{"formula": "H3F2", "sg": "P1", "case": "at 4.5 gigapascals", "xc": "rVV10", "computed minimum direct band gap [eV]": 8.238}
{"formula": "Mg2Al2Se5", "sg": "P-3m1", "xc": "SevenNet-l3i5+D3(BJ) (machine-learned potential)", "remark": "without LO-TO splitting", "top zone-centre optical mode [cm⁻¹]": 481}